Calculated properties

formula; space group; system; theory; remark; ¹⁷⁷Hf isotropic hyperfine parameter a_iso [MHz]; ¹⁷⁷Hf anisotropic hyperfine parameter b (A∥ = a + 2b) [MHz]
o-HfO2; Pca21, #29; Al_Hf center, charge 0, spin 1/2, about C1 symmetry, nucleus: Hf with 7 O at 2.01 to 2.44 Å, 2.44 Å from the atom with the most spin; r2SCAN on HSE06 geometries; "a lower, rearranged state exists; the electron may be partly the host's own; the isotropic part lacks core polarization"; -10.5; -0.28